Simulation summary

With PBEsol, we obtain for Si: silicon with 1 Au, 2 C and 2 H added, and 2 Si removed, structure 787bb4 an energy change from the start of -3.37 eV.